adsorbate-free Ni(111) surface, ordered monolayer of the carboxylic acid C5H10O2 (R-COOH → RCOO* + ½ H2, R = butyl), 1-molecule cell, 3.85 molecules/nm²; optB88-vdW on rev-vdW-DF2 geometries (remark: this kind of calculation missed its lab check; such changes were mostly too negative; noisy by about 0.05 eV); change in work function on coating: -1.32 eV
scission of the Si–N bond of SiF2–NH in the SiNx ring cluster SiF2NH(SiH2NH)3 by HF accompanied by H3O⁺ in aqueous solution, 3 additional explicit water molecules, 1 M preassociated etchant, associative pathway; B3LYP-D4/C-PCM (remark: this method missed its lab check; another path, with a much lower barrier, may be taken instead; ωB97M-V's Si-N barriers are far below those from measured etch rates); Gibbs energy rise at 25 °C (between the two points that set ωB97M-V's barrier): 37.2 kJ/mol
reconstructed clean β-Si3N4(0001) surface after adsorption of 5.3 Cl/nm², reaction Cl(g) → Cl(surface), A = 1.50 nm² per surface cell; r2SCAN+rVV10 (remark: not checked against measurements; a rebuilt layer, which a real surface needn't reach; its edge-sharing tetrahedra may be unusually reactive); mean reaction energy (from zero up to this coverage): -3.74 eV
the reaction Cu(vtms)* → Cu* + vtms* on Al/Cu-terminated θ-CuAl2(101), vtms: vinyltrimethylsilane, SiC5H12; rev-vdW-DF2 (remark: the saddle has no imaginary mode on a rigid slab); Cu-C distance in the transition state (breaking bond): 3.09 Å; net Bader charge on the adsorbate in the transition state: -2.41 e; zero-point correction to the forward barrier: -0.02 eV
cubic rhodium (Fm-3m), Al_Rh-H_i pair, 4.25 Å pair in a 108-site cell, 1 host atom common to both first shells, H–Rh coordination number 6; RPBE on rescaled r2SCAN geometries (remark: not checked against measurements); binding energy (positive if they attract): 0.014 eV
a single Ta adatom on Cu(100) under 1.5% of biaxial tension; RPBE (remark: not checked against measurements; functionals disagree on its spin); hopping diffusion barrier in the easiest direction: 0.695 eV; barrier for exchange with a surface atom: 0.243 eV
(101) surface of α-cristobalite SiO2 with 4.9 Q³ silanols/nm², band of the scissor of OH2 bonded to Mg (one mode per cell) at the reacting site before the step Mg-O-H* + Hf(NMe2)4 → Mg-O-Hf(NMe2)3* + HNMe2 (earlier: MgCp2 binds at O-H and loses Cp as CpH, then H2O replaces the grafted group's Cp with OH, releasing CpH), A_cell = 1.6 nm²; r2SCAN+rVV10 (remark: not checked against measurements; other bonds also changed, which the equation doesn't show); infrared intensity (per cell, field normal to the surface): 13 km/mol
bimolecular gas-phase exchange ReF6 + AlH3 → ReHF5 + AlH2F; ωB97M-V//ωB97X-D3(BJ) (remark: not checked against measurements; strong spin-orbit coupling is left out); transition-state enthalpy at 298 K (relative to the separated reactants, doublet path, step 2 of 2): -112.0 kJ/mol
alpha-Al2O3 (R-3c), interstitial Fe, net spin 1 μB at charge -1 and 2 μB at charge -2; HISS (remark: one charge is never the lowest (negative U); the spin is unsure; a lower electronic state was found; from an extrapolated curve; such values missed their lab check); relaxation energy (charge -2, from the geometry of charge -1): 2.80 eV
cubic indium oxide, indium–oxygen divacancy (VIn–VO), In site surrounded by 6 O atoms averaging 2.19 Å away, m_tot(q = +2) = 1 μB, m_tot(q = +1) = 0 μB; HISS (remark: one charge is never the lowest (negative U); such values missed their lab check); relaxation energy (charge +2, from the geometry of charge +1): 1.60 eV; Huang Rhys factor (charge +2, from the geometry of charge +1): 45; effective phonon energy (charge +2, along the +2/+1 configuration coordinate): 33 meV; relaxation energy (charge +1, from the geometry of charge +2): 1.61 eV; Huang Rhys factor (charge +1, from the geometry of charge +2): 47; effective phonon energy (charge +1, along the +2/+1 configuration coordinate): 32 meV
cubic tungsten (Pm-3n), Mn at an interstitial site (Mn_i); r2SCAN; Bader charge of Mn: -0.49 e; magnetic moment of Mn: 0 μB; relaxation volume: 15.5 Å³; shortest Mn-W distance: 2.22 Å
h-boron nitride (P63/mmc), C–Mg defect pair (CN–MgB), at the measured lattice, charge +1, spin 1/2, about Cs symmetry, nucleus: B with 3 N at 1.44 Å, 1.44 Å from the atom with the most spin, mean of 2 alike; r2SCAN on HSE06 geometries; quadrupole coupling eQVzz/h of ¹¹B: 3.74 MHz; net spin on the atom (in its Voronoi cell): 0.003 electrons